DFT results

compound	symmetry	case	functional	remark	result
hydrogenated amorphous silicon carbonitride (a-SiCN:H, 21 at.% H, Si₄₆N₃₂C₂₆H₂₈ cell)	-	one N2 molecule, at one cell's lowest site, centred 2.14 Å from the nearest atom of the undisturbed glass, closest contact N to H 2.34 Å	rev-vdW-DF2 on r2SCAN+rVV10 geometries	not checked against measurements; the glass is a bond-switching model; bonds of the glass change; for the intact gas, which may also react with the glass	dissolution energy (referenced to the free gas, negative if favorable) -0.38 eV
unsupported (101) slab of rutile TiO₂ (space group P42/mnm) containing 6 cation layers	-	2×1 cell, with 3 H2O taken up on each face per 50 Å² cell	r2SCAN on r2SCAN+rVV10 geometries	not checked against measurements; these methods wrongly put other TiO2 phases below rutile	total energy referenced to the bulk P42/mnm rutile phase and isolated H₂O molecules (T = 0 K) -7.1 meV per cation
rhombohedral AlLaO₃	-	aluminum–oxygen divacancy (V_Al–V_O), charge -1, atom: Al with 6 O at 1.82 to 1.92 Å, 3.8 Å from the defect	r2SCAN	-	Al Bader charge q (ground state) 2.51 e; Al Bader charge variation ΔQ with respect to the perfect lattice -0.01 e
Cl⁻ production by DEA to gas-phase HfCl₂Br with HfClBr as the neutral fragment	-	-	ωB97M-V//ωB97X-D3(BJ)	not checked against measurements; spin-contaminated	Eth (thermochemical, 0 K) 1.46 eV
wurtzite-type Al₀.₆₇Sc₀.₃₃N with lanthanum substituted on 16.7% of the cation sites	-	(0001) film at -3% biaxial strain, one quasi-random Al24Sc16La8N48 cell, lowest unconstrained path found for polarization reversal in 48 formula units	r2SCAN	not checked against measurements	ferroelectric switching barrier 36.9 meV per formula unit
alpha-quartz GeO₂	-	interstitial Li atom (Liᵢ)	DD-RSH-CAM	a lower state may be missing; this method missed its lab check on levels	PL band width W(300 K) for hole capture by the 0 state 0.99 eV
monoclinic HfO₂	-	C on the O site next to an O vacancy (C_O–V_O), charge 0, on the O site with 3 Hf at 2.04 to 2.14 Å and the O site with 4 Hf at 2.14 to 2.25 Å, atom: Hf with 5 O at 2.05 to 2.30 Å and 1 C at 2.08 Å, 2.1 Å from the defect	r2SCAN	-	Hf Bader charge q (ground state) 2.44 e; Hf Bader charge variation ΔQ with respect to the perfect lattice -0.21 e
isolated B⁰–S⁰ atom pair	-	lowest electronic state found, spin-unrestricted	scalar-relativistic r2SCAN	-	⟨S²⟩ at 1.3 Å 0.76; ⟨S²⟩ at 1.4 Å 0.77
bond-breaking step that turns adsorbed Ti(CH₃)₂ into adsorbed Ti(CH₂)(CH₃) plus hydrogen adatom on N/Ti-terminated TiN(100)	-	-	optB88-vdW//rev-vdW-DF2	this method puts whole depositions too far uphill	reaction energy relative to isolated adsorbed species, without coadsorbate interactions 0.94 eV
amorphous InGaZnO4 of low density (4.75 g/cm³)	-	O atom (bonded to 3 In and 1 Zn at 2.04 to 2.23 Å), defect-free, quenched sample 7	HSE06 on r2SCAN geometries	such values missed their lab check; a learned potential made the glass	nuclear quadrupole coupling constant C_Q of ¹⁷O 2.79 MHz
Al₇GaN₈	Cm	Cr on the Al site (Cr_Al), an ordered alloy, on the 4b site with 4 N neighbours at a mean 1.89 Å	DD-RSH-CAM	this method missed its lab check on levels	FWHM at room temperature of the luminescence from electron capture by a centre of charge +1 0.74 eV
Rh	Fm3̄m	substitutional S (Rh site) at the 1/2⟨110⟩ dislocation of 60° character, Burgers vector 1/2⟨110⟩, line along ⟨110⟩, glide plane (111), one defect per 8.0 Å of line	PBEsol	-	shortest interatomic distance to S in the bulk crystal 2.28 angstrom; Löwdin partial charge of S in bulk material 0.00 e